DFT results

Task: estimate the harmonic transition-state theory on optB88-vdW//rev-vdW-DF2 result for Cl loss from Nb(CH3)3Cl2* to give Nb(CH3)3Cl* and Cl* on the Si-terminated (10-12) facet of NbSi2 already carrying 9.8 H adatoms per nm² (1.53 nm² of surface per periodic cell) (remark: the same calculation in rev-vdW-DF2 missed its lab check on clean surfaces' barriers; the saddle has no imaginary mode on a rigid slab; the surface itself rearranges; the layer rearranges into a higher form than its reference, and a lower one may exist; may be too fast, as any rise to the separated fragments isn't counted).
Answer: log10 of the reactive sticking coefficient at 300 °C, neglecting site blocking by the layer -4.5

Task: estimate the RPBE result for an ordered alloy with sulfur at a site fraction x = 1/8 on the phosphorus sublattice of indium phosphide [F-43m] (neutral In8P7S supercell, space group F-43m, uniaxial tension along [111], all other stress components relaxed) (remark: not checked against measurements; earlier instabilities weren't tested).
Answer: ideal tensile strength (first maximum of the true stress) 6.81 GPa, engineering strain corresponding to the ideal tensile strength 11.2 % and ideal tensile strength change (σ_alloy − σ_host)/σ_host -26.7 %

Task: estimate the RPBE//rev-vdW-DF2 result for cyclo[C(CH2CH3)(SiH2)CHCHCHCH](ads) on CoSi2(110), Co/Si-terminated (remark: the same calculation in rev-vdW-DF2 missed its lab check).
Answer: ΔE_f (vs. CH4(g), SiH4(g), H2(g)) 7.85 eV

Task: estimate the rev-vdW-DF2 result for bilayer In2S3 in the α-In2Se3 structure, fourfold sides facing inward, on the sliding path from AcBbA BcCaB to AcBbA CaAbC stacking (under -4% biaxial strain, stacking listed bottom to top, anions in uppercase) (remark: the same calculation in r2SCAN+rVV10 missed its lab check; a layer's own planes slip at some shifts, so it may keep its form only by symmetry).
Answer: Frenkel–Kontorova width of a shear-type domain wall 3.93 nm

Task: estimate the DFT-r2SCAN result for Cl on O's site in amorphous In-Ga-Zn oxide (In:Ga:Zn = 5:1:6) (at an O site originally bonded to Ga at 1.84 Å, In at 2.06 Å, In at 2.16 Å) (remark: a learned potential made the glass; not checked against measurements; one site in one model; a lower form exists).
Answer: Fermi level, counted upwards from the conduction band minimum, at which the ion takes two electrons and parts into a neutral O vacancy and a distant ion (charge +1) 0.30 eV

Q: What does transition-state theory on HSE06//r²SCAN+rVV10 with r²SCAN+rVV10's prefactor give for Cr/AlN(10-10) (single adatom, bare surface) (remark: the same calculation in r2SCAN+rVV10 missed its lab check on barriers; assumes that the spin changes freely along the path; the prefactor is assumed, and may be tenfold off)?
A: The site-to-site jump frequency per path along the easiest direction at 25 °C is 6.5e+07 s⁻¹, the site-to-site jump frequency per path along the easiest direction at 100 °C is 7e+08 s⁻¹, the site-to-site jump frequency per path along the easiest direction at 250 °C is 1.1e+10 s⁻¹ and the site-to-site jump frequency per path along the easiest direction at 400 °C is 4.8e+10 s⁻¹.

Task: estimate the HISS result for H_i in a-In-Sn-Zn-O (In:Sn:Zn = 1:1:1) (sample-averaged value) (remark: a learned potential made the glass; not checked against measurements; some of its traps are shallow in r2SCAN, and may ionise in a larger cell).
Answer: depth of the thermodynamic transition level ε(+1/-1) below the CBM, using the most stable site for each charge -0.46 eV

Q: What does rev-vdW-DF2//r²SCAN+rVV10 give for the reaction P(SiH3)3(g) + Cl* → P(SiH3)2* + SiH3Cl(g) (exchange with a surface group; the two bonds swap partners) at a surface Ge atom on chlorine-passivated germanium (111) surface (cell cross-section 1.25 nm² parallel to the surface) (remark: not checked against measurements; a higher saddle may lie on the way; the saddle covers only part of the step)?
A: The E_a from the adsorbed state is 1.77 eV, the E_TS relative to separated reactants is 1.46 eV, the reverse activation energy from the adsorbed products is 1.70 eV and the energetic span δE, max(E_j − E_i) with state j after state i, desorption included is 1.77 eV.

Task: estimate the DFT-HSE06 result for a defect pair of a Nb substitutional on Hf and a S substitutional on O in monoclinic hafnium oxide [P21/c] (ground-state structure at each charge state q) (remark: the supercell may bias an open shell's anisotropy; not checked against measurements).
Answer: P_min (q = -1, E_F at VBM), lowest principal value of the elastic dipole tensor P_ij (P > 0 for expansion) -2.8 eV, second-largest principal value of the elastic dipole tensor P_ij at q = -1 with the Fermi level at the valence band edge (positive sign for expansion) 9.1 eV and largest principal elastic dipole component, q = -1, Fermi level referenced to and set at the VBM (positive sign for lattice dilation) 21.7 eV

Q: What does transition-state theory on rev-vdW-DF2//r²SCAN+rVV10 give for the etch step (*Si)SiBr3 + Br(g) → *Si• + SiBr4(g) (Br• breaking the last Si-Si back bond; once the site has reacted with 2 HBr) on Si(111), with one H on each top Si atom (1.15 nm² cell) (remark: r2SCAN+rVV10 missed its lab check on barriers; semilocal DFT tends to lower or remove radicals' barriers; the path was followed in a higher electronic state; without the halogen atom's spin-orbit coupling)?
A: The log10 of the rate per vacant site in s⁻¹ for barrier crossing from the gas phase, 1 Torr and 25 °C is 3.6, the log10 of the rate per vacant site in s⁻¹ for barrier crossing from the gas phase, 1 Torr and 250 °C is 3.9 and the log10 of the rate per vacant site in s⁻¹ for barrier crossing from the gas phase, 1 Torr and 600 °C is 4.1.

Task: estimate the rev-vdW-DF2 result for CH2OH adsorbed on Mo(321) precovered with 2.7 CH2CHCH2 per nm² (1.11 nm² cell).
Answer: net Bader charge of the adsorbate -0.49 e, work function shift upon adsorption -0.09 eV and highest harmonic wavenumber of the adsorbate 3575 1/cm

Task: estimate the collision-limit rate theory on PBE0-D3(BJ)//ωB97X-D3(BJ) result for the metathesis reaction MoHCl3 + BH3 → MoH2Cl2 + BH2Cl in the gas phase (remark: not checked against measurements; no saddle was found, and the real rate may be far lower).
Answer: common logarithm of an upper bound on the second-order rate coefficient in cm³ molecule⁻¹ s⁻¹ at 100 °C in the infinite-pressure limit -14.1, common logarithm of an upper bound on the second-order rate coefficient in cm³ molecule⁻¹ s⁻¹ at 200 °C in the infinite-pressure limit -12.8, common logarithm of an upper bound on the second-order rate coefficient in cm³ molecule⁻¹ s⁻¹ at 300 °C in the infinite-pressure limit -11.9 and common logarithm of an upper bound on the second-order rate coefficient in cm³ molecule⁻¹ s⁻¹ at 400 °C in the infinite-pressure limit -11.3

Q: What does HSE06 on r²SCAN+rVV10 geometries give for S-doped wurtzite ZnO (4.17% anion substitution) (zero stress, Zn48O46S2 supercell, lowest-energy unconstrained polarization switching path found for 48 formula units)?
A: The computed electronic band gap (at the transition state) is 2.5 eV.

Q: What does DFT-r2SCAN give for P at the coincidence interface of Mo(110) with N-terminated WC-type TaN(0001) (substituting on the most compressed Mo site, one solute atom per 1.05 nm², matched at 15:14 surface cells, rotated by 0.4°, TaN strained by 1.4% and -0.7%) (remark: not checked against measurements; an idealized interface, with no sites tried inside the TaN)?
A: The segregation energy relative to a substitutional site in bulk Mo (negative = favorable segregation) is 1.17 eV.

Q: What does RPBE//rev-vdW-DF2 give for SiCl2F2* scission to SiCl2F* + F* on Si-terminated ZrSi2 (021) (axis convention c < a < b) (remark: DFT didn't follow the whole path)?
A: The E_a,app (from the gas-phase reactant) is 1.09 eV.

Task: estimate the ωB97M-V/SMD//B3LYP-D4 result for the H3PO4-assisted attack of water on Si(OH)3-OGa(OH)2(H2O) (a cluster representing gallium silicate) that breaks the Si–O bond in aqueous solution (microsolvated by 3 extra waters, 1 mol/L etchant, associative route) (remark: this method missed its lab check; B3LYP-D4 and ωB97M-V disagree, so the saddle may be misplaced; the metal has fewer neighbors than in many solids, so may react far more easily than its film; the metal may hold too few waters; forms with a further bridge, which can be much lower, were left out).
Answer: effective activation Gibbs energy at 25 °C (maximum rise above the lowest preceding minimum, reactants included) 63.8 kJ mol⁻¹ and log10(k_Eyring/s⁻¹) per bond at 25 °C with 1 mol/L etchant 1.6

Q: What does rev-vdW-DF2//r²SCAN+rVV10 give for the reaction Cl* + H* → HCl(g) (recombinative desorption) at two bonded surface atoms (C-Cl and C-H) on otherwise H-covered diamond(110) (1.07 nm² cell) (remark: not checked against measurements)?
A: The ΔE to the non-interacting products (reaction energy) is 2.35 eV, the ΔE_r to the adsorbed product state, prior to desorption is 2.16 eV and the desorption energy of the gaseous product is 0.19 eV.

Q: What does HISS give for N_O with added H near the a-Al2O3/a-InGaZnO4 interface (d_int = 6.6 Å (in a-InGaZnO4, from interface #2)) (remark: one site in one model; includes a wider rearrangement of the stack; an unsure charge correction; its depth differs with its charge; not checked against measurements)?
A: The detachment energy of hydrogen as a free atom, with the charge state staying at +2 is 5.20 eV.

Q: What does DFT-r2SCAN give for hexagonal ZnO (layered, basal planes fixed flat) with 4.17% Li cation-site occupancy and a compensating O-site vacancy fraction of 2.08% (zero pressure, one Zn46Li2O47 SQS) (remark: not checked against measurements)?
A: The cell length a is 3.428 Å and the lattice constant c is 4.436 Å.

Task: estimate the DFT-r2SCAN result for an O atom (bonded to 3 In; 3.23 Å from the defect) at an O vacancy (charge 0; the missing O was bonded to 4 In; nearest metals In at 1.8 Å, In at 2.0 Å, In at 2.4 Å, In at 2.7 Å and In at 3.6 Å) in a-InGaZnO (In:Ga:Zn = 4:1:1) (remark: not checked against measurements; a learned potential made the glass; it may ionize in a larger cell; with the core hole its sign may differ).
Answer: initial-state ΔBE(O 1s) vs. the O mean in the defect-free film 0.06 eV and initial-state oxygen 1s core-electron binding energy minus that of the same atom without the defect -0.01 eV

Q: What does HSE06 on r²SCAN geometries give for a Ga atom (bonded to 4 O; 2.53 Å from the defect) at interstitial H (charge +1; as a hydroxyl; nearest metals Ga at 2.5 Å, In at 2.6 Å, In at 2.6 Å, In at 2.8 Å and Zn at 3.2 Å) in a-InGaZnO (In:Ga:Zn = 2:3:1) (remark: such values missed their lab check; a learned potential made the glass; includes a lasting rearrangement of the glass)?
A: The C_Q (e²qQ/h) of ⁷¹Ga is 9.3 MHz.

Q: What does PBEsol (partly with r²SCAN force constants) + T-matrix and Boltzmann transport give for a Fe interstitial defect in alpha-alumina [R-3c] (+3 charge state with 1 unpaired spin, without phonon-carrier scattering, isotropic average) (remark: the same calculation in r2SCAN missed its lab check on dopants that give free carriers; the defect's scattering is probably a little low; leaves out scattering by the defect's spin or reorientation; sensitive to a small gap between the defect's levels)?
A: The lattice thermal conductivity (LTC) with 1 × 10^17 defects/cm^3 at T = 300 K is 36.4 W/(m·K), the lattice thermal conductivity (LTC) with 1 × 10^18 defects/cm^3 at T = 300 K is 36.3 W/(m·K), the phononic thermal conductivity at 300 K with 1 × 10¹⁹ defects per cubic centimetre is 34.8 W/(m·K), the lattice thermal conductivity (LTC) with 1 × 10^20 defects/cm^3 at T = 300 K is 26.3 W/(m·K) and the κ_ph (T = 300 K, n_def = 1 × 10²¹ cm⁻³) is 12.8 W/(m·K).

Task: estimate the transition-state theory on rev-vdW-DF2//r²SCAN+rVV10 result for the reaction PH3(g) → PH2* + H* (dissociative adsorption; PH2 goes to the Al atom and H to the As atom) at two bonded surface atoms (bare Al and bare As) on clean GaAs(110) (1.35 nm² cell) (remark: r2SCAN+rVV10 missed its lab check on barriers).
Answer: log₁₀ of the rate of crossing the barrier from the gas, per free site, in s⁻¹, at p = 1 Torr and T = 400 °C -1.2, log₁₀ of the rate of crossing the barrier from the gas, per free site, in s⁻¹, at p = 1 Torr and T = 550 °C -0.5, log₁₀ of the rate of crossing the barrier from the gas, per free site, in s⁻¹, at p = 1 Torr and T = 700 °C 0.1, log10 k (s⁻¹) for barrier crossing from the adsorbed state, 400 °C 3.4, log10 k (s⁻¹) for barrier crossing from the adsorbed state, 550 °C 5.0 and log10 k (s⁻¹) for barrier crossing from the adsorbed state, 700 °C 6.2

Task: estimate the LDA on rescaled PBEsol geometries result for the ledge along [1-12] on the (110)-oriented surface of iridium [Fm-3m] (non-reconstructed (11 9 -1) vicinal slab, 1 ML step height, 11.1 Å terrace width) (remark: the same calculation in r2SCAN+rVV10 missed its lab check; not converged with the slab's thickness or the k-mesh).
Answer: ledge formation energy per edge repeat unit 255 meV and step formation energy β per unit length 54.4 meV/Å